DFT results

crystal, space group, case, functional, remark, result
HgNiTi2O6, R-3, -, r2SCAN+U, the magnetic order is undecided, maximum magnetic moment on an individual atom 1.70 μ_B; saturation magnetization 0.21 T; FM stabilisation energy against the most favourable competing order 0.0 meV per magnetic atom
PdGeAs2, "Pmc2_1, #26", -, r2SCAN+rVV10, -, ΔEf -0.25 eV/atom
YCu3O3, "R-3c, #167", -, DFT-r2SCAN, -, ΔEf -1.15 eV/atom
Na3RuO4, "P2/c, #13", "double counting: following, bands: pbesol, kelvin: 600", "PBEsol+DMFT at 600 K, paramagnetic", -, calculated energy gap of the paramagnetic state from dynamical mean-field theory 1.1 eV; largest persistent on-site moment along one axis in the paramagnetic DMFT solution 2.36 μ_B; largest equal-time local moment along one axis in DMFT 2.67 μ_B
Zn4SiN4, Cmcm, -, DFT-r2SCAN, -, mass density 5.93 g/cc; ΔE vs. competing phases 102 meV atom⁻¹; cohesive energy Ec 3.65 eV/atom
Mn4Cu3Ga, "P4/mmm, #123", -, DFT-r2SCAN, -, volume per atom 13.4 Å³/atom
TiCu3Au2, "Cmcm, #63", -, DFT-r2SCAN, -, maximum magnetic moment on an individual atom 0.69 μ_B; saturation magnetization 0.00 T; magnitude of the spin polarisation P at the Fermi energy 0.00 %; FM stabilisation energy against the most favourable competing order -18 meV per magnetic atom
LaMnF6, "P4/nmm, #129", -, r2SCAN+U, -, ΔEf -3.49 eV/atom
Co2GeO5, "P2_1/c, #14", -, r2SCAN+U, -, mass density 6.37 g/cc; ΔE vs. competing phases 53 meV atom⁻¹
Mn3MoO6, R-3, -, DFT-HSE06, -, calculated lowest direct bandgap 1.64 eV
Ni3TiO5, "P6_3/mmc, #194", -, r2SCAN+U, -, ΔEf -1.59 eV/atom
Mn2AlSn3Si3, "I4/mmm, #139", -, DFT-r2SCAN, -, ΔEf -0.08 eV/atom